## In2AlAsSb2 (P3m1), (11-20) surface, 6.6 Å film
PBE results
remark: doubtful: it includes the strain energy of another functional's geometry
surface energy per unit area: 0.38 J m-2

## hafnium oxide HfO₂ (P4₂/nmc), (100) surface plane, 12.6 Å thick film
SevenNet-l3i5 (machine-learned potential) results
surface energy per unit area: 1.23 J m-2

## AlTaO4 (C2/m), (001) surface, 6.1 Å film
r2SCAN+D3(BJ)-ATM results
surface energy per unit area: 1.04 J m-2

## β-Ge₃N₄(0001) surface (P6₃/m), 6.1 Å thick film
PET-OMAD-S (machine-learned potential) results
surface energy per unit area: 2.04 J m-2

## intermetallic AuCuIn₂(101̄0) surface (P3̄m1), 10.9 Å thick film
AM05 results
remark: doubtful: it includes the strain energy of another functional's geometry
surface energy per unit area: 0.91 J m-2

## zinc-blende CdTe (F-43m), (110) surface, 7.0 Å film
revPBE results
remark: doubtful: it includes the strain energy of another functional's geometry
surface energy per unit area: 0.15 J m-2

## LiGaO2 (P4/mmm), (110) surface, 6.4 Å film
r2SCAN results
remark: doubtful: it includes the strain energy of another functional's geometry
surface energy per unit area: 0.72 J m-2

## zinc-blende InSb (F-43m), (110) surface, 14.1 Å film
PBE results
surface energy per unit area: 0.35 J m-2

## intermetallic Hf₅Zr(112̄0) surface (P6̄m2), 6.3 Å thick film
PBEsol results
surface energy per unit area: 2.00 J m-2

## rock-salt SnAs(001) surface, 11.4 Å thick film
PBEsol results
surface energy per unit area: 0.43 J m-2

## intermetallic IrCuAl₃(112̄0) surface (P3m1), 8.4 Å thick film
PBE results
surface energy per unit area: 1.48 J m-2

## Fe3Co2Al (P4/mmm), (110) surface, 5.9 Å film
PBEsol results
surface energy per unit area: 2.42 J m-2

## rhodium silicide RhSi (P2₁/c), (010) surface plane, 6.9 Å thick film
PBE results
surface energy per unit area: 1.68 J m-2

## α-quartz GeO₂(0001) surface (P3₂21), 5.7 Å thick film
rigid-ion Morse (force field) results
surface energy per unit area: 2.29 J m-2

## YNbO4 (P2/c), (001) surface, 5.3 Å film
PBE results
remark: doubtful: it includes the strain energy of another functional's geometry
surface energy per unit area: 0.79 J m-2

## cesium lithium chloride Cs₂LiCl₃ (Cmcm), (110) surface plane, 4.2 Å thick film
PBE results
surface energy per unit area: 0.12 J m-2

## L10 CuNi(110) surface, 10.5 Å thick film
PBEsol results
surface energy per unit area: 2.31 J m-2

## IrCoGeSi (P21), (001) surface, 9.6 Å film
PBE results
surface energy per unit area: 1.40 J m-2

## gallium antimonide GaSb (I4̄m2), (100) surface plane, 8.2 Å thick film
PET-MAD-S 1.6 (machine-learned potential) results
surface energy per unit area: 0.49 J m-2

## PtTe2 (P-3m1), (10-10) surface, 7.0 Å film
PET-MAD-S 1.6 (machine-learned potential) results
surface energy per unit area: 0.46 J m-2

## bcc In(110) surface, 13.4 Å thick film
LDA (VWN) results
remark: doubtful: it includes the strain energy of another functional's geometry
surface energy per unit area: 0.52 J m-2
observed: In (I4/mmm): mean surface energy 0.63 J/m² (generally measured just below melting point)

## rutile-type SiO₂(100) surface, 8.4 Å thick film
PBE results
remark: doubtful: it includes the strain energy of another functional's geometry
surface energy per unit area: 1.09 J m-2
observed: SiO2 (amorphous): mean surface energy 0.259 J/m² (296 K, surface enthalpy, dried precipitated silica gel, heat of solution calorimetry)

## wolframite-type TaScO₄(001) surface (P2/c), 7.7 Å thick film
PBEsol results
surface energy per unit area: 1.52 J m-2

## Pb₃SeTe₂(101̄0) surface (P3̄m1), 11.6 Å thick film
PBEsol results
surface energy per unit area: 0.45 J m-2

## Al5InAs6 (Cm), (010) surface, 12.2 Å film
revPBE results
remark: doubtful: it includes the strain energy of another functional's geometry
surface energy per unit area: 0.64 J m-2

## CsCNS(100) surface (Pnma), 15.9 Å thick film
PBEsol results
surface energy per unit area: 0.11 J m-2

## L12 FeNi₃(111) surface, 6.1 Å thick film
vdW-DF-C09 results
remark: doubtful: it includes the strain energy of another functional's geometry
surface energy per unit area: 2.83 J m-2

## Zn₂SeTe(112̄0) surface (P3m1), 4.2 Å thick film
r2SCAN+D3(BJ) results
remark: doubtful: it includes the strain energy of another functional's geometry
surface energy per unit area: 0.36 J m-2

## WP2 (Cmc21), (010) surface, 11.1 Å film
PBE results
remark: doubtful: it includes the strain energy of another functional's geometry
surface energy per unit area: 1.40 J m-2

## alpha-AlLiO₂(112̄0) surface (R3̄m), 7.0 Å thick film
PET-OMat-S (machine-learned potential) results
surface energy per unit area: 2.01 J m-2

## tantalum tungsten molybdenum phosphide TaWMoP₃ (P3m1), (112̄0) surface plane, 6.5 Å thick film
r2SCAN results
remark: doubtful: it includes the strain energy of another functional's geometry
surface energy per unit area: 2.53 J m-2

## Co5Ni (P2/m), (001) surface, 6.0 Å film
LDA results
remark: doubtful: it includes the strain energy of another functional's geometry
surface energy per unit area: 2.85 J m-2